When the Zr-Ti-Ni compound Zr2TiNi9 (R-3m, No. 166) is calculated with r2SCAN, the ΔEf is -0.43 eV per atom.
We ran r2SCAN on the Li-Ga compound Li3Ga4 (P-4m2, No. 115) and found that its ΔEf is -0.35 eV per atom.
We ran r2SCAN on aluminum protactinium molybdenum oxide (AlPaMoO7) (R3m, No. 160) and found that its ΔEf is -2.94 eV per atom.
We ran r2SCAN+rVV10 on copper manganese telluride (Cu2MnTe2) (C2/m, No. 12) and found that its ΔEf is -0.23 eV per atom.